First-principles data

We ran r2SCAN on LaPt4Pd (P6/mmm) and found that its heat of formation is -0.8 eV atom⁻¹.
When the (100) face of CuGdO₃ (No. 62) (6.2 Å thick film) is calculated with PBEsol (remark: doubtful: the gap is so narrow that the bands may be crossed or inverted), the calculated VBM–CBM gap is 0.1 eV.
We ran DSH on indium replacing gallium (InGa) in chalcopyrite AGSe (1/8 substitution) and found that its calculated largest energy gap near the Fermi level is 1.767 eV and its calculated HOMO-LUMO energy gap ΔE_HL is 1.767 eV. When undoped AgGaSe2 (chalcopyrite, I-42d) is measured, the band gap is 1.8 eV (298 K, direct).
We ran EAM (force field) on Pd2Au8Al (C2/m) and found that its Hill-averaged shear modulus G_H is 31.18 GPa, its VRH-averaged elastic modulus E is 87.74 GPa, its Voigt-Reuss-Hill Poisson ratio ν_VRH is 0.407, its polycrystalline longitudinal sound velocity is 3.465 km s⁻¹, its v_t (polycrystal) is 1.372 km s⁻¹ and its Debye temperature from elastic constants is 181.7 K.
When CoRuHf₄ (No. 123) is calculated with PBEsol, the D(E) averaged from about 0.4 eV below to about 0.4 eV above E_F is 1.048 states/eV per atom, the spin polarization near E_F is -3.31 % and the maximum local spin moment is 0.298 Bohr magnetons.
When tellurium replacing sulfur (TeS) (site 2 of 4) in Cu₂ZnSiS₄ (copper zinc silicon sulfide) (No. 7) (1/16 substitution) is calculated with r2SCANh, the calculated largest energy gap near the Fermi level is 2.762 eV and the calculated HOMO-LUMO energy gap ΔE_HL is 2.762 eV. Experimentally, undoped Cu2ZnSiS4 (α, orthorhombic) has a band gap of 3.04 eV.
We ran r2SCAN on Fe8Co4SiGe3 (P-43m) and found that its heat of formation is -0.2 eV atom⁻¹.
We ran r2SCAN on Zn₃Cu₂Hf₃ (No. 189) and found that its a-axis lattice constant is 6.575 Å and its unit cell dimension c is 3.563 Å.
We ran LDA on silicon replacing germanium (SiGe) (12-fold site) in LaGe₃ (No. 166) (11.1% Si doping) and found that its D(E) averaged from about 0.4 eV below to about 0.4 eV above E_F is 0.404 states/eV per atom.
When a neutral copper antisite on the palladium site (Cu_Pd) in CuPdV₃ (No. 107) (25-atom supercell, referenced to the pure elements) is calculated with PET-MAD-S 1.6 (machine-learned potential), the formation enthalpy is 0.7 eV.
We ran HSE06 on the (101) face of Pd₂Co₃Fe₅ (No. 123) (5.4 Å thick film) (remark: doubtful: it includes the strain energy of another functional's geometry) and found that its specific surface energy is 2.2 J/m².
We ran PET-OMat-S (machine-learned potential) on the (110) face of B2 AlPt (No. 221) (6.5 Å thick film) and found that its specific surface energy is 0.9 J/m².
When a 2D sheet of MoWS₂Te₂ (No. 6) (number of layers: 2) is calculated with PET-OMat-S+D3(BJ) (machine-learned potential), the cleaving energy is 0.7 J/m².
We ran r2SCAN on Zr2Ti2CuAg (P4mm) and found that its v_t (polycrystal) is 2.518 km s⁻¹ and its Debye temperature from elastic constants is 319.5 K.
We ran HISS on cobalt replacing platinum (CoPt) (next to 4 Cu and 8 Pt) in CuPt₆Sb (No. 123) (1/24 substitution) (remark: doubtful) and found that its total spin moment per cell is 4.204 Bohr magnetons.
We ran HSE06 on Si substituting for Ga in Ga2Te3 (I41md) (1 in 12) (remark: doubtful: it includes the strain energy of another functional's geometry) and found that its energy of substitution is 1.9 eV.